Simulation summary

formula, space group, system, method, remark, result
N substitutional at the Se site of freestanding single-layer 2H-MoSe2, -, -, dielectric-dependent range-separated hybrid r²SCAN, such values missed their lab check, trap level Et − Ev (1+/0) 0.20 eV; trap depth Ec − Et (1+/0) 2.24 eV; (+1/0) transition level referenced to vacuum -5.79 eV; trap level Et − Ev (0/1−) 1.18 eV; trap depth Ec − Et (0/1−) 1.26 eV; (0/-1) transition level referenced to vacuum -4.81 eV
the gas-phase reaction Sc(NH2)3 → Sc(NH2)2 + NH2, -, -, a collision-limit estimate on r²SCAN-D4//PBE0-D3(BJ), not checked against measurements, "maximum possible log10 k∞ at 200 °C, k∞ in s⁻¹ -26.8; maximum possible log10 k∞ at 300 °C, k∞ in s⁻¹ -18.9; maximum possible log10 k∞ at 400 °C, k∞ in s⁻¹ -13.4"
underdense amorphous InGaZnO4 of density 4.75 g/cm³, -, "Zn atom (bonded to 4 O; 2.41 Å from the defect) at interstitial H (charge -1; as a hydroxyl; nearest metals Ga at 2.3 Å, Zn at 2.4 Å, In at 2.6 Å, Zn at 2.9 Å and In at 3.0 Å)", HSE06 on r²SCAN geometries, "such values missed their lab check; a learned potential made the glass; metals trap two of the electrons, and in HSE06 such forms are almost never as stable as charge +1", C_Q(⁶⁷Zn) -24.6 MHz
MgO, Fm-3m, "B on Mg's site, charge -1, B relaxed off the site, no free-carrier scattering, 1e20 defects/cm³", HSE06 (partly with r²SCAN force constants) + T-matrix and Boltzmann transport, the same calculation in r2SCAN missed its lab check on dopants that give free carriers; the defect's scattering is probably a little low, κL at 200 K 52.5 W/m-K; κL at 400 K 29.0 W/m-K; κL at 600 K 19.8 W/m-K
hcp Ru(0001) / Rh2Si-terminated MnP-type RhSi(101) junction, -, "layers bottom-up, 12:3 surface cells, max. strain 2.1%, close-packed directions parallel", LAK + Landauer transport, "the same calculation in r2SCAN missed its lab check on sharp joins of pure metals; an idealized interface; may not be converged; sensitive to the cell, as the crystal has few channels", resistance-area product 5.63 fΩ m²; mean electron reflectivity seen from the lower Ru 93.0 %; R̄ for electrons incident from the upper RhSi 39.1 %; Landauer–Büttiker conductance per unit area 0.1172 ×10¹⁵ S/m²
amorphous indium gallium oxide with an atomic In:Ga ratio of 3:1, -, "O atom (bonded to 2 In and 1 Ga; to 2 In and 2 Ga without the defect; 3.25 Å from the defect) at an O vacancy holding two H (charge +2; as one H on metal and a hydroxyl; the missing O was bonded to 1 In and 2 Ga; nearest metals Ga at 1.7 Å, Ga at 2.2 Å, In at 2.4 Å, In at 3.2 Å and Ga at 3.4 Å)", r2SCAN, such values missed their lab check; a learned potential made the glass; includes a lasting rearrangement of the glass, electric quadrupole coupling constant C_Q of the O-17 nucleus 4.57 MHz; asymmetry parameter of the nuclear quadrupole interaction 0.15
TaSi2, P6222, Ge on Ta's site, r2SCAN, -, "point-defect relaxation volume from a 243-site supercell calculation 4.9 Å³; d_min(defect–Si) 2.53 Å; Ge defect-atom offset from the site center, Δr 0.53 Å; QTAIM charge of the Ge defect atom -0.13 e"
"P21/c HfO2 with 12.5% of the cations replaced by Eu, charge-balanced by O vacancies at 3.12% site concentration", -, "zero stress, one Hf28Eu4O62 special quasirandom structure (SQS)", PBEsol, not checked against measurements, "pseudocubic lattice parameter, shortest axis 5.155 Å; second-longest pseudocubic lattice parameter 5.209 Å; longest pseudocubic axis 5.310 Å"
interstitial O in amorphous In2O3, -, "at a site where it rests at charge 0 as a peroxide ion, with O bonded to In at 2.20 Å, In at 2.49 Å, In at 2.58 Å, In at 2.65 Å, and O bonded to In at 2.21 Å, In at 2.27 Å, In at 2.31 Å", HISS, "a learned potential made the glass; not checked against measurements, and a related check on crystals missed; a single hole may be bound too weakly; one site in one model", trap depth Ec − Et (0/1−) -0.05 eV; trap depth Ec − Et (1−/2−) 0.97 eV; trap level Et − Ev (0/1−) 2.91 eV; trap level Et − Ev (1−/2−) 1.89 eV
Ge(100)-(2×1):H with one H per dimer atom, -, "etch step (*Ge)2(*GeH)GeH + CF2(g) → (*Ge)(*GeH)GeH-CF2-*Ge (CF2 inserting into the Ge-Ge back bond), computational cell spanning 1.28 nm² in the surface plane", rev-vdW-DF2//r²SCAN+rVV10, not checked against measurements, E_ads = E(surface + reactant) − E(surface) − E(reactant) -0.18 eV; reaction energy from separated reactants to product -1.35 eV
gaseous Al(iPr)2, -, name: diisopropylaluminium, ωB97M-V//ωB97X-D3(BJ), -, Al 3p component of the MO hosting the attached electron after geometry relaxation of the anion 43 %; Al 3s component of the MO hosting the attached electron after geometry relaxation of the anion 29 %; C 2p component of the MO hosting the attached electron after geometry relaxation of the anion 14 %; H 1s component of the MO hosting the attached electron after geometry relaxation of the anion 5 %; fraction of the relaxed anion's excess-electron orbital outside the occupied free-atom shells 6 %; √⟨r²⟩ of the excess-electron orbital at the anion's equilibrium structure 2.2 Å
cubic intermetallic NiAl, Pm-3m, "Pd substituting for Ni at the (110) antiphase boundary, R = 1/2[1-11], after in-plane sliding away from the ideal structure", RPBE on r²SCAN geometries, not checked against measurements, "ΔE_seg (site adjacent to the fault plane, nearest position, negative = segregation favored) -0.159 eV"
F interstitial defect in amorphous Ga2O3, -, "site where it relaxes to a fluoride ion in charge state -1, F coordinated to two Ga atoms at 1.86 and 2.23 Å, EF at the CBM, relative to ½F2", HSE06 (relaxed in HSE06), a learned potential made the glass; not checked against measurements; one site in one model, "E_form, charge state -1 -3.45 eV"
bond scission of adsorbed SiHF3 that gives SiHF2* and F* on rhodium (211), -, -, r²SCAN+rVV10//rev-vdW-DF2, not checked against measurements; the slab's lower magnetic state isn't used, "energy change of the surface reaction, each species adsorbed on its own -0.02 eV"
third transition state for cleavage of the Ge–O bond in the GeO2 cluster model Ge(OH)3-OGe(OH)3 by H2PO4⁻ in aqueous solution, -, "3 further explicit waters, etchant at 1 mol/L, associative path; at this point: Ge-O breaks", B3LYP-D4/C-PCM, -, germanium–oxygen separation along the bond to the leaving group 2.450 Å; magnitude of the imaginary wavenumber 70 cm⁻¹
gaseous GaBr3, -, name: gallium tribromide, ωB97M-V//ωB97X-D3(BJ), -, IP_vert 10.94 eV
non-crystalline SiOCN with 11 atom % H (represented by Si40O40N18C10H14), -, "one triplet O2 molecule, one simulation cell's bottleneck, Si7N2O5 ring, centered 1.73 Å from the closest atom of the pristine glass, closest contact O···O = 2.37 Å", r²SCAN+rVV10, not checked against measurements; the glass is a bond-switching model; the search can miss sites where the gas takes an electron or reacts, "Ea for permeation (highest transition state on the easiest route through the glass vs. the free gas) 1.56 eV; percolation barrier for diffusion through the glass, measured from the deepest site 1.86 eV; zero-point energy correction to the permeation barrier 0.06 eV"
Σ9 (111)/(-1-15)[1-10] asymmetric tilt grain boundary in rock-salt TiN, -, -, PBEsol, not checked against measurements; a lower structure may exist, "grain-boundary energy, γGB 2.542 J/m2"
H-terminated 4H-SiC(0001) (one H per surface Si atom), -, "reaction Si-H* + MoOCl4 → Si-(MoOCl4·H)*, cell footprint 0.98 nm²", HSE06-D3(BJ)//r²SCAN+rVV10, r2SCAN+rVV10 missed its lab check on barriers; on the hexagonally stacked one of this polytype's two terraces, "transition-state level, with the zero of energy at the separated reactants 0.87 eV"
gas-phase reaction of WF6 with CH3CH(CH3)OH to form W(CH3CH(CH3)O)F5 by proton transfer and HF elimination, -, -, transition-state theory with Eckart tunneling on PBE0-D3(BJ)//ωB97X-D3(BJ), the same calculation in ωB97M-V missed its lab check on rates, log10(k∞/cm³ molecule⁻¹ s⁻¹) at 100 °C -21.9; log10(k∞/cm³ molecule⁻¹ s⁻¹) at 200 °C -20.5; log10(k∞/cm³ molecule⁻¹ s⁻¹) at 300 °C -19.5; log10(k∞/cm³ molecule⁻¹ s⁻¹) at 400 °C -18.8
cubic AgTe3 (silver telluride), Im-3m, r2SCAN-relaxed structure, r²SCAN + SOC + Boltzmann transport with a constant relaxation time, "the same calculation in r2SCAN missed its lab check on Hall coefficients for a constant mean free path; without dispersion, so weakly bound layers or chains may lie too far apart; the lattice has imaginary phonons at 295 K in one or more functionals", ordinary Hall coefficient for ωcτ ≪ 1 at 295 K (RH < 0 for electrons) -0.678 ×10⁻¹⁰ m³/C
α-cristobalite SiO2(101) with 4.9 single silanols per nm², -, "reaction O-H* + RuCp2 → O-Ru(C5H5)* + CpH (first ligand exchange), 1.63 nm² cell", r²SCAN+rVV10, not checked against measurements, "adsorption energy before reaction, E(adsorbed) − E(separated) -0.83 eV; reaction energy ΔE, separated reactants → separated products 2.24 eV; overall reaction energy at the best site found, separated reactants to separated products 1.93 eV; energy change from separated reactants to products still adsorbed on the surface 0.36 eV; desorption energy of the gaseous product 1.89 eV"
the gas-phase ion-pair formation e⁻ + Mg(NEtMe)(OH) → Mg(OH)⁻ + NEtMe⁺ (rearranged) + e⁻, -, -, r²SCAN-D4//ωB97X-D3(BJ), not checked against measurements, thermodynamic energy threshold E_thr at 0 K 7.00 eV
"vacancy-compensated Y-doped Pca2₁ Hf0.5Zr0.5O2, Y on 6.25% of cation sites and vacancies on 1.56% of O sites", -, "(001) growth plane, +2% biaxial strain, disorder represented by a single quasi-random Hf15Zr15Y2O63 supercell", PBEsol, not checked against measurements, lattice constant a 5.358 Å; b-axis lattice parameter 5.151 Å; lattice parameter c 5.023 Å
substitutional S at the Ta site 1.3 Å below the Al-terminated Al3Ta(110) surface, -, S displaced from the lattice site after relaxation, BEEF-vdW on rescaled rev-vdW-DF2 geometries, "the same calculation in rev-vdW-DF2 missed its lab check on pure metals; metastable, as the impurity lies over 1 eV lower away from the site", ΔE for host + H2S(g) → host with S replacing one Ta + H2(g) + Ta(s) 1.77 eV; segregation energy E_seg with respect to the same type of site at a depth of 4.0 Å (negative if this site is favoured) 0.14 eV
Al3Nb, I4/mmm, "Nb on Al's site, the 2b Al site, D022 structure", PBEsol + defect scattering theory, "not checked against measurements; only the initial slope, as a whole at.% may add far less; may not be converged with the cell's size", direction-averaged residual resistivity per atomic percent in the dilute limit 144 μΩ cm per at.%
glassy TiO2, -, "one Ar atom, at the bottleneck of one simulation cell, centered 1.16 Å from the nearest atom of the unperturbed glass, shortest guest–host contact Ar···Ti 2.50 Å", PBE0-D3(BJ) on r²SCAN+rVV10 geometries, not checked against measurements; a learned potential made the glass; bonds of the glass change; the gas only turns or shifts at the saddle; the barrier is only a lower bound for its path; a lower path may be missing, "Ea for permeation (highest transition state on the easiest route through the glass vs. the free gas) 4.26 eV; percolation barrier for diffusion through the glass, measured from the deepest site 3.38 eV"
dissociation of SiH3Cl* into SiH2Cl* and H* on Si-terminated hexagonal MoSi2(10-11), -, -, harmonic transition-state theory on optB88-vdW//rev-vdW-DF2, the same calculation in rev-vdW-DF2 missed its lab check on barriers; the saddle is mainly another motion than the bond's breaking; further bonds break past the saddle, log10 k_fwd (s⁻¹) at 200 °C 9.3; log10 k_fwd (s⁻¹) at 300 °C 9.8; log10 k_fwd (s⁻¹) at 400 °C 10.1; log10 of the reactive sticking probability at 300 °C -1.9
the gas-phase oxidative addition Rh(MeCp) + H2O → RhH(MeCp)(OH), -, -, transition-state theory with Eckart tunneling on r²SCAN-D4//ωB97X-D3(BJ), "the same calculation in ωB97M-V missed its lab check on rates; needs a change of spin, so may be far slower; may be far slower at low pressure", singlet-channel log₁₀[k∞(100 °C)/(cm³ molecule⁻¹ s⁻¹)] -11.6; singlet-channel log₁₀[k∞(200 °C)/(cm³ molecule⁻¹ s⁻¹)] -12.0; singlet-channel log₁₀[k∞(300 °C)/(cm³ molecule⁻¹ s⁻¹)] -12.3; singlet-channel log₁₀[k∞(400 °C)/(cm³ molecule⁻¹ s⁻¹)] -12.4
the aqueous equilibrium [La(H2O)9]³⁺ + C2H3O2⁻ ⇌ [La(C2H3O2)(H2O)8]²⁺ + H2O, -, "ligand, in any protonation state: acetate", ωB97M-V/SMD//B3LYP-D4 with no outer waters, this method missed its lab check; the method's mean absolute error on like measurements is 8.1 log units, binding constant expressed as log10 K at 25 °C 5.6; standard Gibbs energy of reaction (ΔrG°) at 25 °C -31.9 kJ/mol
monoclinic HfO2, P21/c, "Ca on Hf's site next to N on O's site, charge +2, at a 3-fold site of O, C1 symmetry, local vibrational mode: the 2nd highest of 2, an asymmetric O-N-O stretch", RPBE at r²SCAN's lattice, "its lab check passed, but had no case like this", harmonic wavenumber 852 cm⁻¹
zircon-type ZrSiO4, -, "v_{Zr}, charge +1, spin 1/2, about C1 symmetry, nucleus: O with 1 Si at 1.63 Å and 2 Zr at 2.11 to 2.32 Å, 2.77 Å from the atom with the most spin", r²SCAN on HSE06 geometries, the state is in doubt, integrated spin magnetization in the atom's Voronoi volume 0.036 electrons